First-principles data

tungsten trisulphide (WS3) (space group P6/mmm) | PBE | D(E) averaged from about 0.4 eV below to about 0.4 eV above EF: 0.513 states/eV per atom
arsenic(III) selenide (As2Se3) (space group C2/m) | MACE-MPA-0+D3(BJ) (machine-learned potential) | bulk modulus K: 23 GPa [experimental value: As2Se3 (amorphous): bulk modulus = 14 GPa]
Cd2Zn2SeTe3 (space group R3m) | PET-OMAD-S (machine-learned potential) | formation enthalpy: -0.42 eV/atom
TiRu2Ag intermetallic (space group Fm-3m) | SevenNet-l3i5 (machine-learned potential) | lowest zone-centre optic mode frequency (negative when imaginary): -93.88 cm-1
NbWCo6 intermetallic (space group P-6m2), (0001)-layered antiferromagnetic order | LDA | computed electronic band gap: 0.00 eV
HfGe2TiO8 (space group Pmm2), uniaxial strain ∥ [010]: +2% | PBE+D3(BJ) | strain energy Es: 2.228 meV/atom | uniaxial stress (tension positive): 3.456 GPa
2H-gallium(III) antimonide | PBE | lattice parameter along the a axis: 4.381 Å | unit cell dimension c: 7.220 Å | density: 5.300 g cm⁻³ | mean NN distance: 2.688 Å | minimum first-shell coordination distance d_min of Ga: 2.688 Å | maximum first-shell Ga–neighbour separation r_max: 2.700 Å [experimental value: GaSb (F-43m): density = 5.6137 g/cm³ (single crystal, 298 K)]
indium gallium nitride InGa5N6 (space group Cm), ε_biax = +1% in the (001) plane | PBE0@PBE | computed electronic band gap: 3.03 eV
AgCu3Ni2Sn2 (space group Pm), +2% biaxial strain in the (001) plane | PBEsol | cell volume per atom: 14.3 Å³/atom
Fe2Co3Ni3 (space group P4mm) | PBEsol | cell volume per atom: 10.6 Å³/atom
MnRuCo2Pb2 (space group P-3m1) | PBE | magnetic moment: 0.93 Bohr magnetons per atom
Ga3AlBi4 (space group R3m) | PBEsol | formation enthalpy: 0.07 eV/atom
Al2TeSe (space group R3m) | rev-vdW-DF2 | cell volume per atom: 28.4 Å³/atom
Ti3Ta2Ru4Cu intermetallic (space group P4mm), +1.6% (001) biaxial strain, out-of-plane dimension fixed | PBEsol | computed electronic band gap: 0.00 eV
ZrVN2 (space group R-3m) | r2SCAN | density: 6.811 g cm⁻³ | mean NN distance: 2.159 Å | lattice parameter along the a axis: 3.120 Å | unit cell dimension c: 14.76 Å | avg. NN distance at the Zr site (6 neighbors): 2.229 Å
3C-SiC (space group F-43m) | PBEsol | structural energy difference relative to the P3m1 form: 0.16 meV/atom
PbSi3C2Ge2 (space group Amm2) | MACE-MPA-0 (machine-learned potential) (remark: doubtful: it relaxed to a cell whose proportions differ from the given one's by over 8%) | formation enthalpy: 0.41 eV/atom
Ga3P2As (space group I-4m2) | GFN1-xTB (tight binding) | cell volume per atom: 23.0 Å³/atom
zirconium hafnium oxide Zr2HfO6 (space group P-3m1), pressurized to 5 GPa | MACE-MPA-0 (machine-learned potential) | lowest zone-centre optic mode frequency (negative when imaginary): 90.68 cm-1
RbMg2AsSe (space group I-4m2) | PET-OMAD-S+D3(BJ) (machine-learned potential) | formation enthalpy: -0.67 eV/atom
TiW4 intermetallic (space group R-3m) | SCAN (remark: doubtful: it includes the strain energy of another functional's geometry) | formation enthalpy: -0.09 eV/atom
Ge4SSe3 (space group Cc) | rev-vdW-DF2 | formation enthalpy: -0.29 eV/atom
barium calcium hafnium oxide BaCaHf2O6 (space group Pm), uniaxial strain ∥ [010]: +1.5% | PBEsol | cell volume per atom: 14.2 Å³/atom
VSSe, isolated sheet, under an in-plane biaxial strain of -0.5% | PW91 | highest spin magnetic moment among all atomic sites: 0.887 μ_B